Computed values

MgCaSrPSb in Cmc21, orthorhombic / r2SCAN meta-GGA / static dielectric constant ε0: 14.4
CaNa2GeCl6 in R3, rhombohedral, -1.5% isotropic strain within the (0001) plane / r2SCAN meta-GGA / static dielectric constant ε0: 13.9
AlGa2InO6 in R-3, rhombohedral, +1.5% isotropic strain within the (0001) plane / DFT (PBEsol) / static dielectric constant ε0: 14.6
delafossite CuScO2 in R-3m, rhombohedral / r2SCAN meta-GGA / static dielectric constant ε0: 12.5
In2H2O2SeS in Pm, monoclinic / DFT (PBEsol) (remark: doubtful) / static dielectric constant ε0: 10.2
SnZn4SiO8 in I-4, tetragonal / DFT (PBEsol) / static dielectric constant ε0: 12.7
Ca3PBr3 in Pm-3m / PBEsol+D3(BJ)-ATM / static dielectric constant ε0: 11.1
SbPO4 in Cmcm, orthorhombic / DFT (PBEsol) / static dielectric constant ε0: 35.7
Al5P2Sb3 in I-4m2, tetragonal / DFT (PBEsol) (remark: doubtful) / static dielectric constant ε0: 12.7
CdMgSSe in Pmn21 / r2SCAN meta-GGA / static dielectric constant ε0: 7.8
fergusonite NbLuO4 / r2SCAN meta-GGA / static dielectric constant ε0: 20.1; vs experiment: static permittivity 17.4 (ceramic, microwave frequency (GHz))
Sc3AlO6 in R3, rhombohedral / DFT (PBEsol) / static dielectric constant ε0: 18.1
Cs2Rb2BeAsP in R3m, +1.5% biaxial strain in the (0001) plane / DFT (PBEsol) (remark: doubtful) / static dielectric constant ε0: 9.4
HfCaO3 in R3c, rhombohedral / DFT (PBEsol) / static dielectric constant ε0: 21.0
Li7TaO6 in R3, -2.4% biaxial strain in the (0001) plane / DFT (PBEsol) / static dielectric constant ε0: 12.4
BiYO3 in R-3, rhombohedral, pressure: 2 GPa / DFT (PBEsol) / static dielectric constant ε0: 26.6
MgO2 in Immm, orthorhombic / DFT (PBEsol) / static dielectric constant ε0: 10.8
CrLu2O6 in I-42m, tetragonal, +1.5% [110]/[001] shear strain / r2SCAN meta-GGA / static dielectric constant ε0: 12.3
AlGa2PAs2 in I-4m2, +2% uniaxial strain along [100] / r2SCAN meta-GGA / static dielectric constant ε0: 11.8
CsInF2Cl2 in P4/mmm / DFT (PBEsol) / static dielectric constant ε0: 6.9
CaRaBaTeO6 in F-43m, cubic / PBEsol+D3(BJ) / static dielectric constant ε0: 17.1
GaAlIn2Se6 in P1, triclinic, pressure: 6 GPa / DFT (PBEsol) (remark: doubtful) / static dielectric constant ε0: 13.3
SrO2 in Cmcm, orthorhombic, -1% isotropic strain within the (001) plane / r2SCAN meta-GGA / static dielectric constant ε0: 6.4
K2TeBr4I2 in I4/m, tetragonal, +3% isotropic strain within the (001) plane / r2SCAN meta-GGA / static dielectric constant ε0: 9.5